Within B3LYP-D4/C-PCM, INT-2 in the H2O2-driven aqueous oxidation of the Ga-P bond of Ga(OH)2(H2O)-PH2 representing GaP (4 further explicit waters, etchant at 1 mol/L, multistep oxidation; at this point: with the bond whole and a new group other than water on the metal) is found to have a d(Ga–P) for the bond to the leaving group of 2.638 angstrom.